Calculated properties

Q: What does ωB97M-V/C-PCM//B3LYP-D4 give for the aqueous reaction H2O2 + SiH3(GeH3) → H2O + SiH3(OGeH3) (undissociated molecules at 1 mol/L in pure water, no explicit solvent) (remark: checked against only a few measurements)?
A: The free energy of reaction ΔGr (T = 25 °C) is -424.4 kJ mol⁻¹.

Task: estimate the ωB97M-V/SMD//B3LYP-D4 result for the aqueous reaction with reactants SiF(OSiH3)3 and H2O2 and products HF and Si(OOH)(OSiH3)3 (1 M undissociated species in pure water, implicit solvent only) (remark: checked against only a few measurements; the continuum hydrates HF too weakly).
Answer: free energy of reaction ΔGr (T = 25 °C) 56.8 kJ mol⁻¹ and ΔE_rxn (electronic) 51.8 kJ mol⁻¹

Task: estimate the ωB97M-V/C-PCM//B3LYP-D4 result for the aqueous reaction H3PO4 + Si(OH)3(OSiF(OSi(OH)3)2) → SiF(OSi(OH)3)2(OP(O)(OH)2) + Si(OH)4 (1 M undissociated species in pure water, implicit solvent only) (remark: checked against only a few measurements).
Answer: free energy of reaction ΔGr (T = 25 °C) 3.2 kJ mol⁻¹

Task: estimate the DLPNO-CCSD(T)/CBS//B3LYP-D4 plus ωB97M-V/SMD solvation result for the aqueous reaction H2O2 + GeH(OH)2(SiH3) → H2O + Ge(OH)3(SiH3) (undissociated molecules at 1 mol/L in pure water, no explicit solvent) (remark: checked against only a few measurements).
Answer: free energy of reaction ΔGr (T = 25 °C) -393.2 kJ mol⁻¹

Task: estimate the LC-ωPBE-D3(BJ)/SMD//B3LYP-D4 result for the aqueous reaction with reactants SiH3F and H2O and products SiH2F(OH) and H2 (1 M undissociated species in pure water, implicit solvent only) (remark: checked against only a few measurements).
Answer: free energy of reaction ΔGr (T = 25 °C) -81.3 kJ mol⁻¹

Q: What does ωB97M-V/C-PCM//B3LYP-D4 give for the aqueous reaction with reactants H2O and SiH3(NHSiH3) and products SiH3(NH2) and SiH3(OH) (1 M undissociated species in pure water, implicit solvent only) (remark: checked against only a few measurements)?
A: The free energy of reaction ΔGr (T = 25 °C) is -34.2 kJ mol⁻¹.

Q: What does ωB97M-V/C-PCM//B3LYP-D4 give for the formation of Si(OH)3(NH2) and Si(OH)4 from NH3 and Si(OH)3(OSi(OH)3) in an aqueous medium (1 M undissociated species in pure water, implicit solvent only) (remark: checked against only a few measurements)?
A: The free energy of reaction ΔGr (T = 25 °C) is 51.0 kJ mol⁻¹.

Task: estimate the LC-ωPBE-D3(BJ)/SMD//B3LYP-D4 result for the aqueous reaction with reactants CH3C(O)OOH and Si(OH)(SiH3)2(OSiH3) and products CH3COOH and Si(OH)(SiH3)(OSiH3)2 (1 M undissociated species in pure water, implicit solvent only) (remark: checked against only a few measurements).
Answer: free energy of reaction ΔGr (T = 25 °C) -539.2 kJ mol⁻¹

Task: estimate the DLPNO-CCSD(T)/CBS//B3LYP-D4 plus ωB97M-V/SMD solvation result for the aqueous reaction with reactants H2O2 and GeHF(SiH3)2 and products H2O and GeF(OH)(SiH3)2 (1 M undissociated species in pure water, implicit solvent only) (remark: checked against only a few measurements).
Answer: free energy of reaction ΔGr (T = 25 °C) -382.2 kJ mol⁻¹

Task: estimate the LC-ωPBE-D3(BJ)/SMD//B3LYP-D4 result for the aqueous reaction SiF3(SiH3) + H2O → SiF3(OH) + SiH4 (undissociated molecules at 1 mol/L in pure water, no explicit solvent) (remark: checked against only a few measurements).
Answer: free energy of reaction ΔGr (T = 25 °C) -106.5 kJ mol⁻¹

Task: estimate the ωB97M-V/SMD//B3LYP-D4 result for the aqueous reaction with reactants HF and Si(NH2)(OSiH3)3 and products SiF(NH2)(OSiH3)2 and SiH3(OH) (1 M undissociated species in pure water, implicit solvent only) (remark: checked against only a few measurements; the continuum hydrates HF too weakly).
Answer: free energy of reaction ΔGr (T = 25 °C) -33.0 kJ mol⁻¹ and ΔE_rxn (electronic) -24.6 kJ mol⁻¹

Q: What does DLPNO-CCSD(T)/CBS//B3LYP-D4 plus ωB97M-V/SMD solvation give for the aqueous reaction with reactants HF and SiH(SiH3)2(SiH2OH) and products SiH2F(OH) and SiH2(SiH3)2 (1 M undissociated species in pure water, implicit solvent only) (remark: checked against only a few measurements; the continuum hydrates HF too weakly)?
A: The free energy of reaction ΔGr (T = 25 °C) is -138.9 kJ mol⁻¹.